Computed values

compound  symmetry  system  theory  remark  result  observed
ordered Cd₀.₅Zn₀.₅Cl₂  C2/m, #12  nanosheet, thickness of 3 layers  PBE+D3(BJ)  -  E_vac − E_CBM 3.96 eV  -
FeOCl  Pmmn, #59  -  rVV10  not the ground state  E_f -1.09 eV/atom  formation enthalpy -408.4 kJ/mol, or -1.411 eV/atom (rhombic, 298 K)
ordered Hf₀.₅Zr₀.₅SeTe  P2/m, #10  -  r2SCAN+D3(BJ)  -  density of states within about 0.2 eV of the Fermi energy 0.081 states/eV per atom  -
ordered In₀.₅Ga₀.₅N  -  (112̄0) thin film, about 8 Å thick, orientation given in the ordered crystal's axes, with scandium in place of the outermost indium  DFT-LDA  -  calculated minimum direct band gap 1.459 eV  -
Ge3Si3C2  P3m1  Al substituting for Ge (next to 1 Ge and 3 Si), 1 in 12  DFT (PBE)  -  substitutional energy 0.38 eV  -
Sn3Ge  C2/c  (001) surface, 6.0 Å film  WC  doubtful  density of states within about 0.2 eV of the Fermi energy 0.469 states/eV per atom  -
ordered Cs₀.₅K₀.₅F  P4/mmm, #123  neutral K vacancy (V_K), relative to the pure elements, supercell of 32 atoms  SevenNet-0+D3(BJ) (machine-learned potential)  -  ΔEf 3.83 eV  -
LiPd₂Sn  -  (110) thin film, ≈9 Å thick, Sn → Hf substitution at the outermost Sn sites  AM05  doubtful  density of states within about 0.2 eV of the Fermi energy 0.472 states/eV per atom  -
CdI2-type TiTe₂  -  -  r2SCAN+D3(BJ)-ATM+SOC  -  density of states within about 0.2 eV of the Fermi energy 0.417 states/eV per atom; average band velocity magnitude at EF 4.509 10⁵ m/s  -
PbGeSi₄  P3m1, #156  -  r2SCAN meta-GGA  -  unit cell dimension a 4.037 Å; c-axis lattice parameter 9.948 Å  -
hausmannite (Mn₃O₄)  -  Cu atom occupying a Mn lattice site (Cu_Mn) (site 1 of 2), 1/12 substitution  r2SCAN meta-GGA  not the ground state  total spin moment per cell 46 μB; maximum local spin moment 4.386 μB  -
GeBiSbTe₄  -  neutral Sb vacancy (V_Sb) in a sheet, supercell of 28 atoms  BLYP  doubtful  E_vac − EF 4.87 eV  -
ordered Hf₀.₅Ti₀.₅B  P2₁/m, #11  neutral Ti vacancy (V_Ti), supercell of 32 atoms  DFT (PBE)  -  density of states within about 0.4 eV of the Fermi energy 0.558 states/eV per atom  -
B₄PN₃  P4̄3m, #215  -  r2SCAN meta-GGA  -  calculated energy band gap 2.14 eV  -
Sn3Ag4In5  Cm  -  DFT (PBE)  doubtful: it includes the strain energy of another functional's geometry  E_f -0.01 eV/atom  -
TiSiO₄ (010) surface  Cmmm, #65  9.5 Å thick layer  DFT (PBE)  -  E_vac − E_CBM 6.77 eV  -
ordered In₀.₂₅Ga₀.₅Al₀.₂₅P (010) surface  Cm, #8  5.9 Å thick layer  DFT (PBEsol)  -  ionisation energy 5.63 eV  -
Ge2Si9C  P3m1  -  LAK  doubtful: the average over energy may be far from the value at the Fermi level itself, and can even change the other way  density of states within about 0.4 eV of the Fermi energy 0.040 states/eV per atom  -
LiAgPdH₂  Cmcm, #63  -  PET-MAD-S 1.6 (machine-learned potential)  -  bulk elastic modulus 64 GPa  -
MnI2  P-3m1  -  r2SCAN meta-GGA  not the ground state  magnetization M 1.67 Bohr magnetons per atom  -
anti-Th3P4-type La₄Sb₃  -  neutral native La interstitial (Laᵢ), supercell of 28 atoms  r2SCAN meta-GGA  -  density of states within about 0.4 eV of the Fermi energy 0.875 states/eV per atom  -
ordered Hg₀.₅Cd₀.₅S  Cm, #8  neutral Hg vacancy (V_Hg) (site 2 of 3), supercell of 36 atoms  DFT-LDA  doubtful  total spin moment per cell 0.001 μB  -
ordered In₀.₅Ga₀.₅AlO₃  R3, #146  -  DFT (PBEsol)  -  bulk elastic modulus 211 GPa  -
hcp Zn  P63/mmc  (0001) surface, 14.8 Å film  DFT (PBE)  -  density of states within about 0.2 eV of the Fermi energy 0.202 states/eV per atom  -
NbRu₃Al₂ (101̄0) surface  P3̄m1, #164  3.8 Å thick layer  DFT (PBE)  -  surface formation energy 2.59 J/m²  -
TaW3S8  P-6m2  -  DFT-LDA  doubtful: it includes the strain energy of another functional's geometry  E_f -1.06 eV/atom  -
TiMoCu₂ (100) surface  Pmn2₁, #31  8.8 Å thick layer  DFT (PBE)  -  E_vac − EF 4.51 eV  -
NiAs-type CrTe (112̄0) surface  -  8.2 Å thick layer  DFT (PBE)  -  surface formation energy 0.45 J/m²  -
ordered Hf₀.₅Ti₀.₅NiSn (110) surface  Pmn2₁, #31  7.6 Å thick layer  WC  doubtful: it includes the strain energy of another functional's geometry  surface formation energy 2.35 J/m²  -
LuOs2Si2  I4/mmm  -  r2SCAN+rVV10  -  density of states within about 0.2 eV of the Fermi energy 0.562 states/eV per atom  -
zinc-blende Si₀.₅Ge₀.₅ (110) surface  -  H-terminated 9.8 Å slab  vdW-DF-cx  -  calculated minimum direct band gap 1.168 eV  -
Ti₂WAl₉  P4/mmm, #123  Ge atom occupying an Al lattice site (Ge_Al) (site 3 of 4), 1/18 substitution  PET-MAD-S 1.6 (machine-learned potential)  -  substitutional energy 0.44 eV  -